DFT results

| crystal | space group | method | remark | mixing enthalpy with respect to Fmmm HfSiO₄ and Fmmm SnSiO₄ [meV/atom] |
|---|---|---|---|---|
| SnHfSi₂O₈ | Fmm2, No. 42 | SevenNet-0 (machine-learned potential) | doubtful: the cell and its end members may not have kept one structure | -25.70 |